With r2SCAN meta-GGA, we obtain for hydrogen interstitial in low-density a-InGaZnO₄ with a density of 5.24 g cm⁻³ (168-atom sample no. 7, Fermi level at the conduction band minimum, against ½H2) (remark: a learned potential made the glass; not checked against measurements) an E_f at the most stable site (q = +1) of -1.20 eV and a minimum formation energy across sites in the -1 charge state, excluding non-hydride configurations at -1 of 0.63 eV.